DFT results

When the neutral Sr vacancy in SrCaMgPSb (space group Cmc2_1) (30-atom cell, from the pure elements) is calculated with PBEsol, the formation enthalpy is 4.3 eV.